Calculated properties

r²SCAN+rVV10 with HSE06 band edges gives I4/mmm Bi2O2Se(112) on F-43m BP(111)A, fit 2 a valence offset (film less substrate) of -0.762 eV and a conduction offset (film less substrate) of -1.76 eV.